Formula & Space group & Case & Theory & Remark & Result \\
\hline
cristobalite-like GeSe2 & No. 122 & lead dopant on a germanium site, with the pure elements as reservoirs & r2SCAN+rVV10 with HSE06 band edges & not checked against measurements & defect formation energy at mid-gap 0.72 eV; defect charge state q (E_F at midgap) 0.00 e \\
ZnInGaO4 & R3m & Gd on Ga's site, ordered model, neutral, 1e20 defects/cm³ & r2SCAN + T-matrix and Boltzmann transport & this method missed its lab check; the real, disordered material conducts heat much less well & average phonon-defect scattering rate at 0.5 THz due to the mass difference only 0.0096 ns⁻¹; average phonon-defect scattering rate at 1 THz due to the mass difference only 0.17 ns⁻¹; average phonon-defect scattering rate at 1.5 THz due to the mass difference only 1.1 ns⁻¹; average phonon-defect scattering rate at 2 THz due to the mass difference only 3.6 ns⁻¹; average phonon-defect scattering rate at 3 THz due to the mass difference only 8.1 ns⁻¹; average phonon-defect scattering rate at 4 THz due to the mass difference only 40 ns⁻¹ \\
a Ga vacancy near the interface of pseudomorphic Al0.25Ga0.75N on GaN(0001) & - & 1.6 Å into the Al0.25Ga0.75N from interface 1, the Ga face, (0001), of GaN against Al0.25Ga0.75N, at a site bonded to 4 N & HISS & one site in one model; the defect moves or rebonds away from this site; the same calculation in HSE06 missed its lab check & spacing of the (q/q−1) and (q+1/q) charge transition levels, U_eff = ε(q/q−1) − ε(q+1/q), at q = +3 0.91 eV \\
BAs & No. 216 & in uniaxial strain normal to (110), lateral lattice held & DFT (r2SCAN) & - & length of the most stretched B–As bond at 15% tensile strain 2.270 Å; length of the most stretched B–As bond at 18% tensile strain 2.315 Å; length of the most stretched B–As bond at 21% tensile strain 2.362 Å; length of the most stretched B–As bond at 24% tensile strain 2.410 Å; length of the most stretched B–As bond at 27% tensile strain 2.459 Å; length of the most stretched B–As bond at 30% tensile strain 2.509 Å \\
In2O3 in the amorphous phase & - & O atom (neighbours In at 2.13 Å (which has 6 O), In at 2.15 Å (6 O), In at 2.21 Å (6 O), In at 2.46 Å (6 O)), defect-free, quenched sample 7, 1 eV broadening, energy scale calibrated to ZnO's measured peak & r2SCAN with half a core hole & not checked against measurements; a learned potential made the glass & peak absorption cross section at the oxygen K edge (1st peak out of 2) 1.18 Mb; O K-edge absorption cross section at the 2nd of 2 peaks 1.07 Mb \\
hydroxylated α-Al2O3(0001), with 5.1 terminal OH and 5.1 bridging OH per nm² & - & C atom (bonded to 3 H and C) of intact adsorbed acetic acid, coverage 0.73 per nm² & HSE06 ΔSCF on r2SCAN+rVV10 geometries & a bond of the surface opens & binding energy E_b of the carbon 1s level with respect to the vacuum level of the surface without adsorbates (calibrated to one measured line) 291.81 eV \\
reactant complex of the gas-phase oxidative addition Ru(CH3)Cp(CO) + HBr → RuH(CH3)CpBr(CO) & - & singlet & PBE0-D3(BJ)//ωB97X-D3(BJ) & not checked against measurements & H_rel (298 K, separated reactants as zero) -59.7 kJ mol⁻¹ \\
reaction [Ce(C2H3O2)2(H2O)6]⁺ + C2H3O2⁻ ⇌ [Ce(C2H3O2)3(H2O)4] + 2 H2O in aqueous solution & - & ligand, in any protonation state: acetate & PBE0-D3(BJ)/SMD//B3LYP-D4 with 12 explicit outer waters & the same calculation in ωB97M-V/SMD missed its lab check; the method's mean absolute error on like measurements is 3.3 log units & log₁₀ K_bind (25 °C) 0.4 \\
TiN & No. 225 & C trapped at a vacancy of Ti, C next to 1 N, host N displaced off the lattice sites, including the vacancy's formation, C taken from CH4 with release of H2, removed Ti referred to the pure element & RPBE on rescaled r2SCAN geometries & not checked against measurements & dissolution energy neglecting zero-point vibrations 8.44 eV; solution energy including r2SCAN zero-point energy 7.94 eV \\
vacant O site with NH introduced, near the interface of amorphous HfO2 on amorphous SiO2 & - & 1.2 Å into the amorphous HfO2 from interface 1 & DFT (r2SCAN) & one site in one model; shallow levels aren't counted; the passivant doesn't stay bonded at the defect; includes a wider rearrangement of the stack; a more oxidized form may be more stable; its depth differs with its charge & stable charge state q at E_F = E_V (amorphous HfO2) 6 e; q at E_F = E_CBM of amorphous HfO2 0.00 e \\
gaseous V(NMe2)2 & - & name: bis(dimethylamido)vanadium & binary-encounter-Bethe (BEB) theory on Hartree-Fock orbitals with an ωB97M-V threshold & not checked against measurements & total electron ionization cross section at 8 eV 0.151 Å²; total electron ionization cross section at 10 eV 0.745 Å² \\
Ge dangling bond (backed by two Ge and one Si) with N in place of the Ge near the interface of SiO2 on relaxed Si0.25Ge0.75(001) & - & 0.5 Å into the Si0.25Ge0.75 from interface 2 & hybrid DFT (HSE06) & one site in one model; shallow levels aren't counted & lowest-energy charge state with the Fermi level at the Si0.25Ge0.75 valence band edge 0.00 e; most stable defect charge when the Fermi energy is at the bottom of the Si0.25Ge0.75 conduction band -2 e \\
amorphous indium gallium oxide with an atomic In:Ga ratio of 3:1 & - & O atom (bonded to 3 In at 2.09 to 2.14 Å), defect-free, quenched sample 6 & LAK on r2SCAN geometries & such values missed their lab check; a learned potential made the glass & ¹⁷O quadrupole coupling C_Q (eQV_zz/h) 4.86 MHz \\
wurtzite AlN & No. 186 & titanium dopant on an aluminum site complexed with a scandium dopant on an aluminum site, charge 0, spin 1/2, about Cs symmetry, nucleus: Ti with 4 N at 1.96 to 2.04 Å, part of the defect and with the most spin & DD-PBE0 on HSE06 geometries & transition-metal guests' couplings missed their lab check; much of the isotropic part may be the PAW potential's error; the orbital term is left out, and may be large & A_iso(⁴⁷Ti) 34.5 MHz \\
rutile SnO2 & P42/mnm & Ni on Sn's site, net spin 0 μB at charge 0 and 1 μB at charge -1, in a metastable form at charge -1 & DFT (r2SCAN) & such barriers missed their lab check, and real ones can be far lower & classical electron capture barrier at charge 0 from the configuration coordinate diagram 0.00 eV; activation barrier for capture of an electron at charge 0, Marcus model 0.00 eV; height of the crossing point above the initial-state minimum in the configuration coordinate diagram, hole capture at q = -1 0.04 eV; Marcus barrier for valence-band hole capture by the -1 charge state 0.03 eV \\
amorphous indium gallium zinc oxide with an atomic ratio of In:Ga:Zn = 1:2:1 & - & O atom (bonded to 2 Ga and 1 Zn at 1.82 to 1.96 Å), defect-free, quenched sample 8 & LAK on r2SCAN geometries & such values missed their lab check; a learned potential made the glass & ¹⁷O quadrupole coupling C_Q (eQV_zz/h) 5.35 MHz \\
CdF2(111) & - & reaction CdCl* + F* + HCl(g) → CdCl2* + HF(g) at a top Cd atom (originally bonded to 7 F), 1.50 nm² cell & r2SCAN+rVV10 & not checked against measurements & reaction energy of the ligand uptake step -0.71 eV \\
cleavage of adsorbed TiBr4 into adsorbed TiBr3 and one Br adatom on the Si-terminated (021) face of TiSi2 in the C49 structure (lattice constants ordered a < c < b) & - & - & rev-vdW-DF2 & this method missed its lab check; an adsorbed state has a lower form, perhaps behind a barrier; DFT didn't follow the whole path & intrinsic activation energy of the surface step, from the adsorbed reactant 0.06 eV \\
Ir & No. 225 & step along [1-10] on the (110) surface, unreconstructed, one layer high, from the vicinal (5 5 -1) surface with terraces 9.6 Å wide & r2SCAN+rVV10 on rescaled PBEsol geometries & rough, as it depends on the slab's thickness; such dipoles came out smaller than the few measured ones & step dipole per period along the edge (positive values lower the work function) -0.057 D \\
Si(110):H (1 H per top Si) & - & etch step (*Si)SiH3 → *SiH + SiH2(g) (SiH2 leaving; once the site has reacted with 2 H2), 1.25 nm² cell & r2SCAN+rVV10 & its k-points omit Γ, so the gap may be too wide; may include the relief of strain in an etched pit & calculated thin-slab E_gap incl. surface states after reaction and desorption of any volatile product 2.12 eV \\
diamond-cubic Ge & - & substitutional cobalt atom, at the measured lattice, charge 0, spin 1/2, about C3v symmetry, nucleus: Ge with 1 Co at 2.35 Å and 3 Ge at 2.45 Å, 2.35 Å from the atom with the most spin & DD-PBE0 on HSE06 geometries & may be spin-contaminated & Voronoi atomic spin population ρ 0.040 electrons \\
interstitial H atom near the interface of Al2O3 with Al0.25Ga0.75N(0001) & - & 5.1 Å into the amorphous Al2O3 from interface 1, the Ga face, (0001), of Al0.25Ga0.75N against Al2O3, bonded to 1 O at charge +1, bonded to 2 Al at charge -1 & DFT (r2SCAN) & one site in one model; one charge is only metastable; the H stays a proton, with its electrons on the stack's own atoms; the same calculation in HSE06 missed its lab check & ε(+1/0) − E_VBM, Al0.25Ga0.75N 4.23 eV \\
loss of one H atom from adsorbed Rh(CH2CHCH2)(CO)2 to the Rh(211) surface, leaving Rh(CH2CHCH)(CO)2* and H*, at an oxygen precoverage of 7.5 atoms per nm² & - & 1.07 nm² cell & harmonic transition-state theory on r2SCAN+rVV10//rev-vdW-DF2 & the same calculation in rev-vdW-DF2 missed its lab check on clean surfaces' barriers; the layer rearranges into a higher form than its reference, and a lower one may exist; the slab's lower magnetic state isn't used; may be too fast, as any rise to the separated fragments isn't counted & log₁₀ of the forward rate constant k_f (s⁻¹) at 200 °C 7.4; log₁₀ of the forward rate constant k_f (s⁻¹) at 300 °C 8.4; log₁₀ of the forward rate constant k_f (s⁻¹) at 400 °C 9.0; base-10 logarithm of the reaction probability per incident gas molecule at 300 °C, if not blocked by the layer 0.0 \\
rhombohedral perovskite LaAlO3 & - & nitrogen dopant on an oxygen site complexed with a calcium dopant on a lanthanum site, in its lowest form at each charge & DFT (r2SCAN) & rough, as the host's stress is far from linear; not checked against measurements & V_rel (q = +2, E_F = VBM) 6.4 Å³; relaxation volume ΔV_rel of the +2 charge state, Fermi energy at the conduction band edge 4.5 Å³; ∂E^f/∂ε_biax, (001) plane, tensile ε > 0, q = +2, E_F = VBM -166 meV/%; lowest slope of formation energy vs. tensile strain among defect orientations, uniaxial stress along [100], charge +2, Fermi level at the valence band maximum -145 meV/%; strain coefficient of the formation energy (tension positive) for uniaxial loading along [100] with free lateral relaxation, most positive over orientations, charge +2, Fermi level at E_V 65 meV/% \\
amorphous indium gallium oxide with an atomic In:Ga ratio of 2:1 & - & O atom (bonded to 1 In and 2 Ga at 1.87 to 2.16 Å), defect-free, quenched sample 6 & r2SCAN with semicore states & such values missed their lab check; a learned potential made the glass & ¹⁷O quadrupole coupling C_Q (eQV_zz/h) 4.37 MHz \\
As at the coincidence interface of Cu(111) with β-Si3N4(0001) & - & one solute atom per 0.50 nm², matched at 9:1 surface cells, rotated by 0°, Si3N4 strained by -0.3% and -0.3% & DFT (r2SCAN) & this method missed its lab check; an idealized interface, with no sites tried inside the Si3N4; the conductor would break within itself first; the fracture surfaces are metastable; holds only for this coverage, as the guest rebuilds the face; includes a transfer of charge that parted faces wouldn't have & change in Griffith work of interfacial separation per solute atom (Rice-Wang, negative if embrittling), solute on the Si3N4 fracture surface -0.02 eV; W_sep(segregated) − W_sep(clean) per unit area, solute on the Si3N4 fracture surface -0.01 J m-2 \\
rutile GeO2 (P42/mnm) with Ta on 6.25% of the Ge sites (2.2×10²¹ cm⁻³) & - & periodic array of neutral dopants, at the undoped r2SCAN lattice & DFT (r2SCAN) & not checked against measurements; dopant states pin the Fermi level, so the carrier count is an estimate & shift of the Fermi level relative to the conduction band edge due to spin-orbit coupling (rigid-band undoped host, same electron count) 0.000 eV \\
HfO2-on-silicon system with (001) substrate orientation & - & O atom (bonded to 3 Hf at 2.02 to 2.07 Å; 3.2 Å from the defect's centre; 3.6 Å into the amorphous HfO2 from the interface) at a Si dangling bond (backed by two Si and one O) with added NH2 (charge 0; 0.4 Å into the amorphous HfO2 from the interface) in a stack & r2SCAN ΔSCF on HSE06 geometries & atoms' shifts narrowly missed their lab check; one small model of the interface & O 1s chemical shift relative to the same atom in the absence of the defect -0.11 eV \\
amorphous phase of Co50Ti50 & - & melt-quenched, begun with parallel moments, atoms at rest, two spin channels in parallel & r2SCAN + Kubo-Greenwood on PBEsol geometries & the same calculation in PBEsol missed its lab check on glasses; spin mixing could raise it; some moments ended antiparallel, which may not be the lowest order; this functional tends to overestimate metals' moments; a learned potential made the glass & residual electrical resistivity 202 μΩ cm \\
WC & No. 187 & free-standing 0.71 nm thick (0001) film, 5 atomic layers, both faces W-terminated, with 6.8 N atoms/nm² adsorbed in an ordered layer on the top face, 300 K, current along [11-20] & DFT (r2SCAN) & not checked against measurements & width-normalized ballistic conductance 5.82 G₀/nm; specific ballistic conductance G_b/A 0.635 ×10¹⁵ S/m²; per-area ballistic conductance ratio (G/A)/(G/A)_bulk 2.40; (σ/τ)/(σ/τ)_bulk at equal constant τ 2.14; ballistic conductance relative to the clean film along the same crystal direction 1.23 \\
bare β-Si3N4 (0001) surface & - & O atom (in OH; bonded to H, and to Si of the surface; donating an H bond to N; one of 2 alike) of reacted H2O2 (split into 2 × OH (on Si)), coverage 0.67 per nm² & r2SCAN+rVV10 & the surface is metastable, as it has a lower form; other products may be lower & d(O–H) 0.98 Å; d(O–Si_surf) 1.60 Å; r(H···N) as hydrogen-bond donor 1.90 Å; z coordinate relative to the highest non-hydrogen atom of the slab without adsorbate 1.1 Å \\
thermal ALD of Ni on Ni(111) from Ni(CH2CHCH2)2, then NH3 & - & doses: 10 Pa for 2 s then 100 Pa for 10 s, with 5 s purges & a mean-field microkinetic model on rev-vdW-DF2 (worse than guessing on published processes) & this model missed its lab check; the model has no sink for the precursor's carbon, so any that stays limits growth; saturation is unsure, as dense layers rebuild the surface; by-products leave only because the model's crowding weakens their binding; unlimited, CVD-like growth from an endless supply of gas, with solid C favoured & net GPC (Ni, 300 °C) 3.0 atoms/nm²; net GPC (Ni, 400 °C) 9.7 atoms/nm² \\